- As$_3$PS$_{12}$Zr$_2$ (#6), shear strain of +0.75% between the [001] and [010] directions: r2SCAN+D3(BJ) lowest optical phonon at the zone centre (negative if imaginary) 51.08 cm⁻¹, mean electronic relative permittivity 6.276, long-wavelength refractive index (mean over directions) 2.505
- CuRu$_2$ (#225): PET-OMat-S (machine-learned potential) lowest optical phonon at the zone centre (negative if imaginary) 108.9 cm⁻¹
- cubic AlLaO$_3$ (#221), (001) plane strained biaxially by +2.25%, remaining dimensions unchanged: LDA lowest optical phonon at the zone centre (negative if imaginary) 120.2 cm⁻¹
- InGaAl2Sb4 (P3m1), -1% biaxial strain in the (0001) plane: PET-MAD-S 1.6 (machine-learned potential) lowest optical phonon at the zone centre (negative if imaginary) 32.42 cm⁻¹
- HfSTe, sheet, +0.75% biaxial strain in its plane: PBEsol lowest optical phonon at the zone centre (negative if imaginary) 71.45 cm⁻¹
- B$_4$InTa (#47): MACE-MPA-0 (machine-learned potential) lowest optical phonon at the zone centre (negative if imaginary) -160.6 cm⁻¹
- CdTe$_2$Zn (#115), uniaxial strain ∥ [100]: -1.5%: PBEsol lowest optical phonon at the zone centre (negative if imaginary) 40.49 cm⁻¹
- Al$_8$Co$_3$Ni$_4$Rh (#123): LDA lowest optical phonon at the zone centre (negative if imaginary) 63.83 cm⁻¹